First-principles data

r2SCAN+rVV10 run on (C6H8N4)Cl2 (C2/m) finished: mean Bader basin volume (C) = 9.6 Å³, mean Bader basin volume (H) = 4.0 Å³, mean Bader basin volume (N) = 14.0 Å³, mean Bader basin volume (Cl) = 35.5 Å³
r2SCAN+rVV10 run on CsAs2Te (P21/m, No. 11) finished: mean Bader basin volume (Cs) = 38.9 Å³, mean Bader basin volume (As) = 26.8 Å³, mean Bader basin volume (Te) = 51.6 Å³
r²SCAN run on FeNi (Fd-3m, No. 227) finished: mean Bader basin volume (Fe) = 10.9 Å³, mean Bader basin volume (Ni) = 11.5 Å³
r²SCAN run on V4AlSn (Cmmm, No. 65) finished: mean Bader basin volume (V) = 13.6 Å³, mean Bader basin volume (Al) = 15.0 Å³, mean Bader basin volume (Sn) = 22.4 Å³
r²SCAN run on YRh2Sn (I4/mmm, No. 139) finished: mean Bader basin volume (Y) = 13.2 Å³, mean Bader basin volume (Rh) = 20.0 Å³, mean Bader basin volume (Sn) = 18.8 Å³
r²SCAN run on La2Ir2Pt2P3 (I-4m2, No. 119) finished: mean Bader basin volume (La) = 19.1 Å³, mean Bader basin volume (Ir) = 18.3 Å³, mean Bader basin volume (Pt) = 23.0 Å³, mean Bader basin volume (P) = 14.7 Å³
r²SCAN run on strontium sulphate (Pnma, No. 62) finished: mean Bader basin volume (Sr) = 17.0 Å³, mean Bader basin volume (S) = 3.4 Å³, mean Bader basin volume (O) = 15.9 Å³
r²SCAN run on Ti5Sb3P (P63/mcm, No. 193) finished: mean Bader basin volume (Ti) = 11.4 Å³, mean Bader basin volume (Sb) = 27.5 Å³, mean Bader basin volume (P) = 19.0 Å³
r2SCAN+rVV10 run on elpasolite Cs2LiEuCl6 finished: mean Bader basin volume (Cs) = 36.8 Å³, mean Bader basin volume (Li) = 3.7 Å³, mean Bader basin volume (Eu) = 16.5 Å³, mean Bader basin volume (Cl) = 32.0 Å³
r²SCAN run on Ra4YIr3O12 (R-3m, No. 166) finished: mean Bader basin volume (Ra) = 25.6 Å³, mean Bader basin volume (Y) = 11.8 Å³, mean Bader basin volume (Ir) = 11.5 Å³, mean Bader basin volume (O) = 12.9 Å³
r²SCAN run on BaRh2In (P63/mmc) finished: mean Bader basin volume (Ba) = 30.4 Å³, mean Bader basin volume (Rh) = 24.4 Å³, mean Bader basin volume (In) = 24.6 Å³
r2SCAN+rVV10 run on KAuNpTe3 (Cmcm, No. 63) finished: mean Bader basin volume (K) = 21.7 Å³, mean Bader basin volume (Au) = 26.0 Å³, mean Bader basin volume (Np) = 21.7 Å³, mean Bader basin volume (Te) = 40.6 Å³
r²SCAN run on Sc5Si3 (I4/mcm, No. 140) finished: mean Bader basin volume (Sc) = 13.1 Å³, mean Bader basin volume (Si) = 29.8 Å³
r2SCAN+rVV10 run on RbBiMgSe3 (P21/m, No. 11) finished: mean Bader basin volume (Rb) = 28.8 Å³, mean Bader basin volume (Bi) = 24.3 Å³, mean Bader basin volume (Mg) = 6.5 Å³, mean Bader basin volume (Se) = 41.0 Å³
r²SCAN run on WMnB (Pmma) finished: mean Bader basin volume (W) = 13.5 Å³, mean Bader basin volume (Mn) = 9.7 Å³, mean Bader basin volume (B) = 8.7 Å³
r²SCAN run on Ca3NiZn3 (C2/m, No. 12) finished: mean Bader basin volume (Ca) = 16.1 Å³, mean Bader basin volume (Ni) = 22.8 Å³, mean Bader basin volume (Zn) = 29.8 Å³
r2SCAN+rVV10 run on SrIn2P2 (P21/m) finished: mean Bader basin volume (Sr) = 19.9 Å³, mean Bader basin volume (In) = 23.5 Å³, mean Bader basin volume (P) = 30.9 Å³
r2SCAN+rVV10 run on C10H14Cl6Ga2S2 (C2/c, No. 15) finished: mean Bader basin volume (Ga) = 11.1 Å³, mean Bader basin volume (C) = 10.9 Å³, mean Bader basin volume (H) = 6.4 Å³, mean Bader basin volume (S) = 20.3 Å³, mean Bader basin volume (Cl) = 33.1 Å³
r²SCAN run on Y2W2C3 (C2/m, No. 12) finished: mean Bader basin volume (Y) = 14.2 Å³, mean Bader basin volume (W) = 17.6 Å³, mean Bader basin volume (C) = 13.3 Å³
r²SCAN run on Ba2Cu3MgF14 (P-1) finished: mean Bader basin volume (Ba) = 22.8 Å³, mean Bader basin volume (Cu) = 7.4 Å³, mean Bader basin volume (Mg) = 5.0 Å³, mean Bader basin volume (F) = 12.8 Å³
r2SCAN+U run on CeCoCr2O8 (Cm) finished: mean Bader basin volume (Ce) = 18.7 Å³, mean Bader basin volume (Co) = 8.9 Å³, mean Bader basin volume (Cr) = 7.5 Å³, mean Bader basin volume (O) = 15.4 Å³
r²SCAN run on CaNbF6 (C2) finished: mean Bader basin volume (Ca) = 12.1 Å³, mean Bader basin volume (Nb) = 10.5 Å³, mean Bader basin volume (F) = 16.5 Å³
r²SCAN run on HfTi2Rh5 (Pbam, No. 55) finished: mean Bader basin volume (Hf) = 11.9 Å³, mean Bader basin volume (Ti) = 9.4 Å³, mean Bader basin volume (Rh) = 17.9 Å³
r2SCAN+rVV10 run on C4H12Cl4FeP (P63mc) finished: mean Bader basin volume (Fe) = 11.1 Å³, mean Bader basin volume (C) = 13.2 Å³, mean Bader basin volume (P) = 6.2 Å³, mean Bader basin volume (H) = 6.3 Å³, mean Bader basin volume (Cl) = 33.1 Å³